Computed values

ScNbFe$_{4}$ (F$\bar{4}$3m, no. 216) / r²SCAN / density: 7.10 g/cm³ / energy above competing phases: 7 meV/atom / cohesive energy: 4.96 eV/atom / states at Fermi level: 0.70 per eV per atom
RuCuBe$_{2}$ (P4/mmm, no. 123), (112) facet / r²SCAN / surface energy: 2.75 J/m²
Zr$_{3}$SiC (Cmcm, no. 63), (001) facet / learned potential, on a structure that it relaxed and DFT didn't / adsorption energy of CO by a learned potential, on a structure that it relaxed and DFT didn't: -2.54 eV
K$_{2}$Na$_{5}$ (R$\bar{3}$m, no. 166) / r²SCAN / net moment: 0.00 μB per atom
BaYCuS$_{3}$ (Cmcm, no. 63) / r²SCAN / bulk modulus: 58 GPa
NaLi2MnO4 (Pmn21), neutral Mn vacancy, Mn-rich / r2SCAN+U / defect formation energy: 8.78 eV
Si$_{2}$BSb (I$\bar{4}$2d, no. 122), (101) facet, another cut / r²SCAN / work function: 4.62 eV
Ru$_{2}$SeS$_{3}$ (P2$_{1}$, no. 4) / evGW0 / calculated band gap: 0.86 eV
Cu7Si (Fm-3m), interstitial Cl / r²SCAN (remark: with one Cu atom pushed out of its site) / volume that one added Cl atom takes up: 30.1 Å³
dimolybdenum trioxide (R$\bar{3}$c, no. 167) / r2SCAN, harmonic / lowest optical phonon at Γ (negative if imaginary) by r2SCAN: 237 cm⁻¹ / highest phonon at Γ without the LO shift by r2SCAN: 721 cm⁻¹ / lowest phonon among the waves that double the cell (negative if imaginary) by r2SCAN: 158 cm⁻¹ / most imaginary phonon (negative, or 0 if there is none) by r2SCAN: 0 cm⁻¹ / top of the phonon spectrum by r2SCAN: 721 cm⁻¹ / mean phonon frequency by r2SCAN: 406 cm⁻¹
dimolybdenum nitride (I4$_{1}$/amd, no. 141) / r²SCAN / density: 9.53 g/cm³ / energy above competing phases: 44 meV/atom / cohesive energy: 5.67 eV/atom / states at Fermi level: 0.68 per eV per atom [expt.: density 9.3 g/cm³ (β, tetragonal)]
NdZnSbO (P4/nmm, no. 129) / r2SCAN+rVV10 / bulk modulus: 73 GPa